{"formula": "hydroxylated monoclinic HfO₂ (1̄11) facet with 2.3 terminal OH and 2.3 μ-OH groups per nm²", "case": "surface O atom (bonded to 3 Hf, and to Si of the adsorbate; 1.0 Å below the adsorbate-free surface's top heavy atom) beside the adsorbed product of the step O-H* + Si(nPr)Cl3 → O-Si(nPr)Cl2* + HCl, surface concentration Γ = 0.76 nm⁻²", "xc": "r2SCAN+rVV10", "remark": "the product may have lower forms", "smallest bond length d(O–Hf) [angstrom]": 2.30, "longest O–Hf bond length [angstrom]": 2.34, "surface–adsorbate O–Si bond length [angstrom]": 1.78}